r2SCAN + T-matrix and Boltzmann transport run on β-carborundum, Li_i center, charge state +1, free-carrier scattering neglected, defect concentration 1 × 10²⁰ cm⁻³ (remark: this method missed its lab check on dopants that give free carriers; the defect's scattering is probably a little low) finished: average defect scattering rate of 2 THz phonons from the force-constant difference alone = 0.034 ns⁻¹, average defect scattering rate of 3 THz phonons from the force-constant difference alone = 0.19 ns⁻¹, average defect scattering rate of 4 THz phonons from the force-constant difference alone = 0.66 ns⁻¹, average defect scattering rate of 6 THz phonons from the force-constant difference alone = 3.6 ns⁻¹, average defect scattering rate of 8 THz phonons from the force-constant difference alone = 17 ns⁻¹, average defect scattering rate of 12 THz phonons from the force-constant difference alone = 62 ns⁻¹